First-principles data

amorphous In-Zn oxide (In:Zn = 2:1), In atom (neighbours O at 2.05, 2.05, 2.12, 2.16 and 2.31 Å; nearest metal Zn at 2.89 Å; 2.26 Å from the defect) at an O vacancy (charge +2; the missing O was bonded to 3 In and 1 Zn; nearest metals In at 2.3 Å, Zn at 2.4 Å, In at 2.7 Å, In at 2.8 Å and In at 3.0 Å)
functional: HSE06 ΔSCF on r2SCAN geometries
remark: not checked against measurements; a learned potential made the glass; includes a lasting rearrangement of the glass; without the cell's charged background, about 0.2 eV higher per unit of positive charge
In 3d core-level shift (CLS) from the mean In binding energy in the pristine film: 0.39 eV

α-quartz SiO2(10-10) with a vicinal silanol density of 7.6 nm⁻², etch step (*O)2SiF2 + HF(g) + HF(g) → (*O)SiF3 + *OH + HF(g) (HF breaking the Si-O back bond, with a second HF as the proton's relay; once the site has reacted with 1 HF), 1.31 nm² cell
functional: r2SCAN+rVV10
highest occupied level of the slab relative to the vacuum level before reaction: -8.29 eV
E_LUMO (slab, before reaction, vs. vacuum): -2.08 eV
E_HOMO − E_vac of the slab (after the step, any gaseous product desorbed): -8.26 eV
E_LUMO − E_vac of the slab (after the step, any gaseous product desorbed): -2.05 eV

rhodium silicide (RhSi) (Pnma, no. 62), Ag diffusing by the vacancy mechanism, on Rh's site, paired with a vacancy of Rh, axes b < a < c, rich limits set by the pure elements or spontaneous vacancies, ignoring other compounds
functional: optB86b-vdW on r2SCAN geometries
remark: the same calculation in r2SCAN missed its lab check; an upper bound; diffusion in real samples may be far faster
Ea for diffusion, equilibrium cv, Rh-rich: 5.39 eV
Ea for diffusion, equilibrium cv, Si-rich: 3.82 eV

dissociative ionization of gas-phase GeF4(NH3) by electron impact to give GeF3(NH3)⁺ + F + 2e⁻
functional: CCSD(T)//ωB97X-D3(BJ)
remark: not checked against measurements
thermochemical onset at 0 K: 12.32 eV

α-tin monoxide (P4/nmm, no. 129), vacancy-Y pair (V_Sn–Y_Sn), charge -1
functional: r2SCAN
remark: such values missed their lab check
initial-state O 1s core-level binding energy shift relative to the pristine crystal for an atom 3.6 Å from the defect center: -0.54 eV
initial-state O 1s core-level binding energy shift relative to the pristine crystal for an atom 3.7 Å from the defect center: -0.27 eV
initial-state ΔEB(O 1s), defective minus perfect crystal, for a single atom 4.2 Å from the defect centre (lower signed value of 2 site types there): -0.69 eV
initial-state O 1s core-level shift (CLS, binding-energy scale) from pristine bulk for one atom in the shell 4.2 Å from the defect center, higher in value of the shell's 2 site classes: -0.23 eV
initial-state O 1s core-level binding energy shift relative to the pristine crystal for an atom 4.5 Å from the defect center: -0.27 eV
initial-state O 1s core-level binding energy shift relative to the pristine crystal for an atom 4.9 Å from the defect center: -0.38 eV

amorphous In-Ga oxide (In:Ga = 1:5), O atom (bonded to 3 Ga; 2.99 Å from the defect) at an O vacancy (charge 0; the missing O was bonded to 3 Ga; nearest metals Ga at 1.4 Å, Ga at 1.6 Å, Ga at 2.8 Å, Ga at 3.2 Å and Ga at 3.4 Å)
functional: LAK on r2SCAN geometries
remark: such values missed their lab check; a learned potential made the glass
C_Q(¹⁷O): 6.17 MHz

Si2N2O (amorphous), reaction Si-O + H2S → Si-SH + H-O of one molecule with one Si-O bond, at one 1.64 Å bond picked as typical, with the attacked Si bonded to 1 O and 3 N, and the leaving O to 2 Si at an angle of 114° to the bond
functional: PBE0-D3(BJ) on r2SCAN+rVV10 geometries
remark: a learned potential made the glass; the highest of 2 saddles; the attacked bond doesn't fully break
calculated zone-center band gap of the transition-state supercell: 5.00 eV

H2O* → OH* + H* on Mo(321) already carrying 3.6 × 10¹⁴ N(CH3)2/cm², 1.11 nm² cell
functional: harmonic transition-state theory on optB88-vdW//rev-vdW-DF2
remark: the same calculation in rev-vdW-DF2 missed its lab check on clean surfaces' barriers
200 °C forward rate constant, log10(k/s⁻¹): 11.0
300 °C forward rate constant, log10(k/s⁻¹): 11.3
400 °C forward rate constant, log10(k/s⁻¹): 11.6
log10 kb (s⁻¹ per site, unit coverages) at 300 °C: -4.8

step Ru(acac)2(CO)2* → Ru(acac)(CO)2* + acac* on an Ru(0001) slab carrying 5.0 preadsorbed CH3 per nm², 1.59 nm² cell, acac: acetylacetonate
functional: RPBE//rev-vdW-DF2
remark: the clean surface's value is doubtful
ETS(covered) − ETS(clean), both relative to the gas phase: 2.19 eV

amorphous InZnO_x (In/Zn = 1/2), In atom (bonded to 5 O at 2.09 to 2.22 Å), defect-free, quenched sample 3
functional: LAK on r2SCAN geometries
remark: such values missed their lab check, which had only other elements; a learned potential made the glass
¹¹⁵In NMR quadrupolar coupling parameter C_Q: 113 MHz

ZnEt2 adsorbed on bare tetragonal SrTiO3(001), TiO2-ended, coverage 0.83 per nm², reacted: split into ZnC2H5 (on O) and C2H5 (on Ti), 1 Zn-C bond opened
functional: r2SCAN+rVV10
remark: not checked against measurements; the real surface's reconstruction is left out; other products may be lower
reactive adsorption energy E_ads vs. gas-phase adsorbate (more negative = stronger binding): -1.78 eV

interstitial Fe defect in the near-interface region of model 2 of the SiO2/Si(001) stack, 1.5 Å into the Si from interface 1, bonded to 4 O at charge +2, bonded to 6 Si at charge -2
functional: HSE06
remark: one site in one model; the defect moves or rebonds away from this site
spin-only total magnetic moment of the supercell, charge state 0: 2 Bohr magnetons
nearest-neighbor distance of the Fe atom, to Si, charge state 0: 2.137 angstrom
IAO charge on the iron atom (q = 0): 0.40 e
maximum Hirshfeld spin moment on a single atom (Fe), charge state 0: 2.07 Bohr magnetons